## amorphous InGaZnO4 (cooled at 270 K/ps), Zn atom (bonded to 4 O; 2.86 Å from the defect) at interstitial H (charge -1; as a hydroxyl; nearest metals Zn at 2.4 Å, Zn at 2.5 Å, Ga at 2.5 Å, Zn at 2.9 Å and Zn at 3.1 Å)
LAK on r2SCAN geometries results
remark: such values missed their lab check; a learned potential made the glass; metals trap two of the electrons, and in HSE06 such forms are almost never as stable as charge +1
QCC C_Q for Zn-67: -23.9 MHz